First-principles data

gaseous SiCl3(NH3), name: amminetrichlorosilicon
functional: ωB97X-D3(BJ)
shortest Si-Cl distance (center to ligand): 2.070 Å
longest Si-Cl distance (center to ligand): 2.088 Å
Si-N distance: 2.419 Å
smallest Cl-Si-Cl angle: 104 degrees
largest Cl-Si-Cl angle: 108 degrees
smallest Cl-Si-N angle: 86 degrees